First-principles data

Crystal, Case, Method, Remark, ¹⁷O quadrupolar coupling constant C_Q [MHz]
low-density non-crystalline InGaZnO₄ (mass density 4.75 g/cm³), "O atom (bonded to 1 In, 1 Ga and 1 Zn; 3.38 Å from the defect) at interstitial H (charge +1; as a hydroxyl; nearest metals Ga at 2.4 Å, In at 2.6 Å, Zn at 2.8 Å, Ga at 3.2 Å and Zn at 3.3 Å)", LAK on r2SCAN geometries, such values missed their lab check; a learned potential made the glass, 4.80